First-principles data

scalar-relativistic MP2 run on Cl–Te pair (neutral atoms, isolated), most stable electronic state found, E = 0 for the dissociated atoms (remark: not checked against measurements) finished: interaction energy (1.5 Å apart) = 18.40 eV, interaction energy (1.6 Å apart) = 10.58 eV, interaction energy (1.8 Å apart) = 1.998 eV, interaction energy (2 Å apart) = -1.462 eV, interaction energy (2.2 Å apart) = -2.568 eV
scalar-relativistic Hartree-Fock run on an isolated pair of neutral Kr and Pt atoms, lowest electronic state found, relative to the separate atoms (remark: not checked against measurements) finished: interaction energy (0.8 Å apart) = 612.2 eV, interaction energy (0.9 Å apart) = 377.2 eV, interaction energy (1 Å apart) = 234.2 eV
scalar-relativistic r2SCAN run on an isolated pair of neutral Ni and Tl atoms, lowest electronic state found, relative to the separate atoms (remark: not checked against measurements; lacks spin-orbit coupling, which matters here) finished: interaction energy (1.6 Å apart) = 11.08 eV, interaction energy (1.8 Å apart) = 3.183 eV, interaction energy (2 Å apart) = 0.015 eV, interaction energy (2.2 Å apart) = -1.515 eV
scalar-relativistic LDA run on an isolated pair of neutral Kr and Tl atoms, lowest electronic state found, relative to the separate atoms (remark: not checked against measurements; lacks spin-orbit coupling, which matters here) finished: interaction energy (3 Å apart) = -0.073 eV, interaction energy (3.25 Å apart) = -0.123 eV, interaction energy (3.5 Å apart) = -0.114 eV